Computed values

GGA-PBEsol gives Ag_Ni (site 3 of 4) in Ni9ZnGa2 (P4/mmm, No. 123) (site fraction 1/36) a D(E) averaged from about 0.4 eV below to about 0.4 eV above EF of 1.091 states/eV per atom, a spin polarization around the Fermi energy of -28.58 %, a total spin magnetic moment of the cell of 9.905 Bohr magnetons and a largest local magnetic moment (spin contribution) of 0.407 Bohr magnetons.
BLYP predicts that SrMg2Ag4 (I4/mmm, No. 139) (remark: doubtful: it includes the strain energy of another functional's geometry) has a formation energy of -0.33 eV/atom.
HSE predicts that Tl2ZnF4(001) surface (I4/mmm, No. 139) (thickness t = 20.7 Å) has a mean nearest-neighbour (NN) spacing of 2.283 Å, a z_max − z_min of the slab's atomic positions of 18.45 Å and a shortest interatomic distance of 1.977 Å.
r²SCAN gives O substituting for S (site 4 of 5) in Mo2Re2S5Te3 (Pm) (1 in 10) a D(E) averaged from about 0.4 eV below to about 0.4 eV above EF of 0.419 states/eV per atom.
GGA-PBEsol predicts that ZrMoWO8 (Cm, No. 8) has a polycrystalline transverse sound velocity of 2.119 km s⁻¹ and a Debye temperature from elastic constants of 271.0 K.
AM05 predicts that SrNiCu2Ga4(10-10) surface (R-3m, No. 166) (thickness t = 5.9 Å) has a D(E) averaged from about 0.2 eV below to about 0.2 eV above EF of 0.411 states/eV per atom.
r²SCAN predicts that SrMg2O3 (Immm, No. 71) has an average volume per atom of 12.2 Å³ per atom.
HSE predicts that Bi substituting for Sn (site 1 of 2) in Sn6AsTe3S2 (C2/m) (1 in 18) has a D(E) averaged from about 0.4 eV below to about 0.4 eV above EF of 0.219 states/eV per atom.
HSE predicts that neutral V_In (next to 4 As) in In3Ga2As3Sb2 (I-4m2, No. 119) (cell size N_atoms = 30) has a computed widest gap in the density of states around EF of 0.248 eV and a computed highest occupied to lowest unoccupied eigenvalue gap of 0.000 eV.
r²SCAN predicts that the (101) surface of AgCu4Zn5 (P4/mmm) (11.2 Å film) has an E_vac − EF of 4.39 eV.
HSE gives Cd4FeOSe4(100) surface (I-4, No. 82) (thickness t = 13.6 Å) an ionization potential (IP) of 6.13 eV.
r²SCAN gives BaCaSb(100) surface (P4/nmm, No. 129) (thickness t = 9.9 Å) a mean nearest-neighbour (NN) spacing of 3.267 Å and a shortest interatomic distance of 3.101 Å.
optPBE-vdW gives LiCu2GaS4 (Fmm2, No. 42) a D(E) averaged from about 0.4 eV below to about 0.4 eV above EF of 0.678 states/eV per atom.
LDA gives Hf3Nb3CoSb2 (P-62m, No. 189) a formation energy of -0.35 eV/atom.
SevenNet-0 (machine-learned potential) predicts that Ti2Nb2NiCu3 (Pmm2) has an average volume per atom of 14.5 Å³ per atom.
HSE gives the (100) surface of Zr3SiO (Cmcm) (3.5 Å film) an E_vac − EF of 3.29 eV.
LDA predicts that ScNi3PtAu (R3m, No. 160) (remark: doubtful: it includes the strain energy of another functional's geometry) has a formation energy of -0.50 eV/atom.
PBEsol+D3(BJ) predicts that N_S (site 3 of 5) in Rb4In2S5 (P-1, No. 2) (5% N doping) has a total spin magnetic moment of the cell of 1 Bohr magnetons and a largest local magnetic moment (spin contribution) of 0.911 Bohr magnetons.
GGA-PBEsol gives BaTeSe2(001) surface (C2/c, No. 15) (thickness t = 7.2 Å) a computed lowest direct band-gap energy E_dir of 0.496 eV.
HSE predicts that caesium calcium iodide (CsCaI3) (R-3c, No. 167) has an average electron effective mass of 0.33 m₀.
HSE gives neutral Au_Sr in Sr2AuSb (P4/mmm, No. 123) (cell size N_atoms = 32) a D(E) averaged from about 0.4 eV below to about 0.4 eV above EF of 0.252 states/eV per atom.
HSEsol gives Mo2Ga2C (P63/mmc, No. 194) a D(E) averaged from about 0.4 eV below to about 0.4 eV above EF of 0.302 states/eV per atom, a Voigt–Reuss–Hill shear modulus of 107.6 GPa, a Hill-averaged Young's modulus of 270.9 GPa, an elastic stiffness coefficient c11 of 312.4 GPa, an elastic stiffness coefficient c12 of 95.77 GPa and an elastic stiffness coefficient c13 of 116.5 GPa.
GGA-PBEsol gives RbCo2Se2 (I4/mmm, No. 139) a polycrystalline transverse sound velocity of 2.233 km s⁻¹ and a Debye temperature from elastic constants of 272.7 K.
r²SCAN gives Sn2Ge3C(100) surface (Imm2, No. 44) (thickness t = 3.9 Å) an ionization potential (IP) of 4.84 eV.